Simulation summary

CH2NH2* → CH2* + NH2* on Si-terminated Mo5Si3(110) by rev-vdW-DF2 → C–N distance in the transition state, breaking bond 2.30 Å, imaginary frequency of the transition state (magnitude, rigid slab) 251 1/cm, q_ads(TS), net Bader charge -1.04 e, ΔZPE‡ (forward) -0.18 eV
scission of surface-bound CNH into surface-bound NH and a carbon adatom on Pt(111) by rev-vdW-DF2 (remark: the saddle has no imaginary mode on a rigid slab; a much lower path may exist) → C–N distance in the transition state, breaking bond 1.61 Å, q_ads(TS), net Bader charge -0.52 e, ΔZPE‡ (forward) 0.02 eV
bond scission in adsorbed CH3N yielding CH3* + N* on the Ni/Si termination of NiSi(010) (Miller indices for b < a < c) by rev-vdW-DF2 → C–N distance in the transition state, breaking bond 2.04 Å, imaginary frequency of the transition state (magnitude, rigid slab) 436 1/cm, q_ads(TS), net Bader charge -1.58 e, ΔZPE‡ (forward) -0.10 eV